At the PBEsol level, a neutral zinc vacancy (site 5 of 6) in rhombohedral Zn₆CdTe₇ [R3m, rhombohedral] (42 atoms per supercell) shows an average outward breathing displacement of the defect's nearest neighbours of -0.180 Å and a maximum host-atom displacement of 0.218 Å. At the HSE06 level, the tetragonal AlWTa₂(110) surface [P4/mmm, tetragonal] (slab thickness = 9.4 Å) shows a calculated electronic band gap of 0.00 eV. At the HSE06 level, RhPd2In6 [P-3m1] shows a calculated electronic band gap of 0.00 eV. According to HSE06, monoclinic Tl₂LaAcTe₂Se₂ [P2/m, monoclinic] has a bulk modulus K of 30 GPa. At the mBEEF level, bismuth on the tellurium site (next to 2 Ge, 3 In and 1 Sn) in monoclinic SnIn₂GeTe₄ [P2/m, monoclinic] (with 4.17% bismuth) shows an electronic DOS in a window of about ±0.4 eV centered on the Fermi energy of 0.393 states/eV per atom. According to PET-OMat-S (machine-learned potential), cubic Ag₃CrSe₄ [P-43m, cubic] has a formation enthalpy of -0.21 eV atom⁻¹. At the SCAN+rVV10 level, a neutral gold self-interstitial in tetragonal AuPtSr₂N [P4/mmm, tetragonal] (30 atoms per supercell) shows an electronic DOS in a window of about ±0.4 eV centered on the Fermi energy of 0.404 states/eV per atom. According to HSE06, tetragonal Fe₅Si [P4/mmm, tetragonal] has a calculated electronic band gap of 0.00 eV. According to r²SCAN+SOC, Bi substituting for As in Cu3AsTe4 [I-42m] (1 in 4) (remark: doubtful: it includes the strain energy of another functional's geometry) has a substitution energy E_sub of -0.04 eV. According to r2SCAN, a neutral Sb-on-P antisite (site 2 of 3) in Ga6P3As2Sb [Pmm2] (24-atom cell) has a calculated largest gap near EF of 1.051 eV and a calculated HOMO-LUMO gap of 1.051 eV. According to PBEsol, monoclinic PuRbCsO₂Br₄ [Cm, monoclinic] has a largest local spin magnetic moment μ_spin of 2.348 Bohr magnetons. According to HSE06, palladium on the niobium site in hexagonal Nb₃S₄ [P6₃/m, hexagonal] (1/12 substitution) (remark: doubtful: it includes the strain energy of another functional's geometry) has a substitution energy E_sub of 2.52 eV. At the r2SCAN level, orthorhombic Hf₂Mg₂SbAs [Cmcm, orthorhombic] shows an electronic DOS in a window of about ±0.4 eV centered on the Fermi energy of 0.403 states/eV per atom, a Hill shear modulus of 44.14 GPa, an aggregate Young's modulus Y (VRH) of 111.8 GPa, an enthalpy of mixing ΔH_mix from the I4/mmm end members MgHfSb and MgHfAs of 20.56 meV/atom, a Hill-averaged Poisson ratio of 0.267 and a speed of sound (longitudinal, polycrystalline) of 4.236 km s⁻¹. According to r2SCAN, trigonal KAsSeO₆ [P312, trigonal] has a unit-cell parameter a of 4.822 Å and a lattice constant c of 6.071 Å. According to PBEsol, hexagonal ordered Zr₀.₅Ti₀.₅As [P6₃mc, hexagonal] has an electronic DOS in a window of about ±0.2 eV centered on the Fermi energy of 0.370 states/eV per atom, a Hill shear modulus of 73.82 GPa, an aggregate Young's modulus Y (VRH) of 186.1 GPa, a C11 of 190.6 GPa, a C12 of 87.36 GPa and a C13 of 99.39 GPa. At the SCAN+rVV10 level, Sc substituting for Ca in CaV2O5 [P21/m] (1 in 4) (remark: doubtful) shows a M_tot per cell of 0.013 Bohr magnetons and a largest local spin magnetic moment μ_spin of 1.215 Bohr magnetons. According to HSE06, rhombohedral Sn₆Cu₅Au [R-3, rhombohedral] has a calculated electronic band gap of 0.00 eV. At the TM level, monoclinic Ni₂Hf₃Ge₄ [C2/m, monoclinic] (remark: doubtful: it includes the strain energy of another functional's geometry) shows a formation enthalpy of -0.68 eV atom⁻¹. At the optB88-vdW level, orthorhombic Ni₂Pt [Cmcm, orthorhombic] shows a calculated electronic band gap of 0.00 eV. According to PBEsol, the tetragonal SnAg₂BeS₄(100) surface [I-4, tetragonal] (slab thickness = 14.1 Å) has an E_vac − E_VBM of 5.33 eV. According to PBEsol, a neutral V-on-Ag antisite in KAg2FeV2O8 [P-3] (42-atom cell) (remark: not the ground state; doubtful: the moment doesn't fit the electron count, so bands are partly filled on this k-mesh) has a calculated largest gap near EF of 0.746 eV and a calculated HOMO-LUMO gap of 0.000 eV. According to v2-sregTM, a film, in (0001) orientation, of In₃Ir₂ (~11 Å thick, outermost In replaced by Zn) has a calculated electronic band gap of 0.00 eV. According to LDA, sulfur on the selenium site (next to 4 Ca and 2 Y) in tetragonal YCaSe₂ [P4/mmm, tetragonal] (with 25% sulfur) has an electronic DOS in a window of about ±0.4 eV centered on the Fermi energy of 0.305 states/eV per atom. According to HSE06, the orthorhombic RuTi₃(010) surface [Cmcm, orthorhombic] (slab thickness = 13.3 Å) (remark: doubtful: it includes the strain energy of another functional's geometry) has a surface energy per unit area of 2.06 J/m^2.